## CO2 adsorbed on Si(100)-(2×1), with one F on each dimer atom, coverage 0.85 per nm², intact
rev-vdW-DF2//r2SCAN+rVV10 results
remark: not checked against measurements; at best metastable, as a reacted form is lower in r2SCAN+rVV10
adsorption energy (negative if bound): -0.30 eV

## in-plane diffusion of the Cu interstitial within the (10-12) twin boundary in WC-type TaN
r2SCAN results
remark: not checked against measurements
defect segregation energy with respect to bulk TaN (negative = bound): -5.22 eV

## B on Si's site with added H near the interface of pseudomorphic Si0.75Ge0.25 on Si(001), at a depth of 0.7 Å in the Si from interface 1
HSE06 results
remark: one site in one model; the passivant doesn't stay bonded at the defect; not checked against measurements
binding energy with respect to atomic H (positive = exothermic binding), q = -1 → -1: 0.34 eV

## ferroelectric orthorhombic HfO₂, zirconium–vacancy defect pair (Zr(Hf)–V(O)), charge +1, spin 1/2, on the O site with 3 Hf at a mean 2.10 Å, about C1 symmetry, nucleus: O with 2 Hf at 2.05 to 2.15 Å and 1 Zr at 2.12 Å, 2.12 Å from the atom with the most spin
DD-PBE0 on HSE06 geometries results
remark: the electron may be partly the host's own
isotropic hyperfine interaction with the oxygen-17 nucleus: -8.88 MHz
uniaxial hyperfine constant b of the oxygen-17 nucleus (A∥ = a + 2b): -3.41 MHz
C_Q(¹⁷O): 0.96 MHz
atomic spin population (Voronoi partitioning): 0.047 electrons

## additional Ar atom in a-Ta₄N₅, in one cell, at the most stable site, with nearby atoms Ta 2.64, N 2.76, Ta 2.95, N 2.96, N 3.03, N 3.03, Ta 3.23, Ta 3.37 Å away, without zero-point energy
PBEsol on rescaled r2SCAN geometries results
remark: not checked against measurements; a cell of the glass isn't fully settled; a most stable site has a host atom moved to another place, and a lower one may have been missed; a learned potential made the glass
solution energy at the most stable site per atom, relative to Ar gas: 2.05 eV

## third transition state in the aqueous oxidation of the Ge-Si bond of GeH(OH)2-SiH3 (a cluster model of SiGe) by H2O2 with HCl, 3 further explicit waters, etchant at 1 mol/L, its parts already together, multistep oxidation; at this point: 3 H transfers
ωB97M-V/SMD//B3LYP-D4 results
intrinsic atomic orbital (IAO) charge on the Ge center: 0.51 e
net atomic charge of the leaving Si from IAO population analysis: 1.02 e

## (0001) face of beta-Si₃N₄ carrying 6.0 NH₂ sites and 6.0 NH sites per nm², band of the antisymmetric C-H stretch of CH3 bonded to O (4 modes per cell) at the reacting site after the step N-H* + Si(nPr)(OMe)3 → N-Si(nPr)(OMe)2* + MeOH, simulation cell of 1.5 nm²
rev-vdW-DF2 results
remark: the product may have lower forms
bond length averaged over the stretching bonds: 1.104 Å

## amorphous indium gallium zinc oxide with an atomic ratio of In:Ga:Zn = 2:3:1, O atom (bonded to 2 Ga and 1 Zn; 3.95 Å from the defect) at an O vacancy (charge +2; the missing O was bonded to 1 In, 1 Ga and 1 Zn; nearest metals Zn at 1.7 Å, Ga at 1.9 Å, In at 2.3 Å, Ga at 3.5 Å and Ga at 3.8 Å)
HSE06 on r2SCAN geometries results
remark: such values missed their lab check; a learned potential made the glass
C_Q (e²qQ/h) of ¹⁷O: 4.41 MHz

## amorphous indium gallium zinc oxide with an atomic ratio of In:Ga:Zn = 2:1:3, O atom (neighbours Zn at 1.91 Å (which has 4 O), Zn at 1.93 Å (4 O), Zn at 1.96 Å (4 O); 3.11 Å from the defect) at an O vacancy (charge +2; the missing O was bonded to 2 In and 2 Zn; nearest metals Zn at 1.8 Å, In at 2.6 Å, Zn at 2.6 Å, In at 2.7 Å and In at 3.4 Å), 1 eV smearing, energy calibration from the experimental ZnO peak position
r2SCAN with half a core hole results
remark: not checked against measurements; a learned potential made the glass; includes a lasting rearrangement of the glass
O K-edge XAS peak cross-section (1st of 3 peaks): 0.76 Mb
O K-edge XAS peak cross-section (peak 2 of 3): 1.00 Mb
O K-edge absorption cross section at the 3rd of 3 peaks: 0.51 Mb

## rutile TiO₂, tantalum atom occupying a titanium lattice site (Ta(Ti)), charge 0, spin 1/2, about C2v symmetry, nucleus: O with 3 Ti at 1.86 to 2.03 Å, 2.03 Å from the atom with the most spin, mean of 2 alike, the lower in isotropic coupling's size of 2 such
PBEsol on HSE06 geometries results
remark: the defect's images may have set the spin's place; the sign means little, as η is near 1
C_Q(¹⁷O): 0.88 MHz

## clean (111) surface of rhodium, band of the antisymmetric Rh-N stretch of NH bonded to N and two Rh (one mode per cell) at the reacting site after the step N2H4 → NHNH2* + H* (N2H4 dissociates at a bond to H), simulation cell of 1.0 nm²
rev-vdW-DF2 results
remark: such values missed their lab check in r2SCAN+rVV10; the product may have lower forms
ν̃_harm: 361 1/cm

## fully strained Al₀.₂₅Ga₀.₇₅N on (0001) GaN, Ga atom (bonded to 4 N at 1.93 to 1.96 Å; 2.4 Å from the defect's centre; 3.5 Å into the GaN from the interface at the Ga face (0001) of GaN) at interstitial H (charge +1; 5.0 Å into the GaN from the interface at the Ga face (0001) of GaN) in a stack
r2SCAN ΔSCF on HSE06 geometries results
remark: atoms' shifts narrowly missed their lab check; one small model of the interface; the alloy is an ordered stand-in
Ga 2p XPS chemical shift relative to the average binding energy inside defect-free GaN: 0.42 eV